Al2Ga2S2TeSe3 in P1
functional: PBEsol
isotropic aggregate V_P: 3.717 km/s
polycrystalline transverse sound velocity: 2.200 km/s
θ_D^el: 249.1 K